{"formula": "PbCuCrS3", "sg": "Cmcm", "case": "double counting: following, bands: r2scan, kelvin: 600, wavelength: 633", "xc": "r2SCAN+DMFT at 600 K with no U on the anions, paramagnetic, at long wavelengths", "DMFT refractive index n in the long-wavelength limit": 3.96}
{"formula": "VFeO4-II", "xc": "PBEsol+DMFT at 600 K with no U on the anions, paramagnetic, at long wavelengths", "DMFT refractive index n in the long-wavelength limit": 2.28}
{"formula": "tetragonal WVO4", "sg": "I41md, No. 109", "xc": "r2SCAN+DMFT at 600 K with no U on the anions, paramagnetic, at long wavelengths", "DMFT refractive index n in the long-wavelength limit": 2.89}
{"formula": "monoclinic Fe2O3", "sg": "C2/m, No. 12", "case": "double counting: following, bands: pbesol, kelvin: 600, wavelength: 633", "xc": "PBEsol+DMFT at 600 K with no U on the anions, paramagnetic, at long wavelengths", "DMFT refractive index n in the long-wavelength limit": 1.93, "lab value": "Fe2O3 (hematite, R-3c): refractive index 3.15"}
{"formula": "monoclinic Pt2Fe2O7", "sg": "C2/c, No. 15", "case": "double counting: following, bands: pbesol, kelvin: 600, wavelength: 633", "xc": "PBEsol+DMFT at 600 K with no U on the anions, paramagnetic, at long wavelengths", "DMFT refractive index n in the long-wavelength limit": 3.54}